Simulation summary

With PBEsol on r²SCAN+rVV10 geometries, we obtain for a free-standing (100) film of 6 cation layers cut from polar orthorhombic (Pca21) ZrO2 (polar axis c, 1×2 cell, bare, doped with 2 Sm for Zr and 1 O vacancy per 51 Å² cell, dopants in the outermost cation layer) (remark: not checked against measurements; the doped film is only metastable) a ΔE<sub>sol</sub> for host + bixbyite Sm<sub>2</sub>O<sub>3</sub> → Sm-doped host + monoclinic ZrO<sub>2</sub> of 0.007 eV per Sm and a change in vacuum-level offset upon doping (face nearer the dopants minus far face) of -1.34 eV.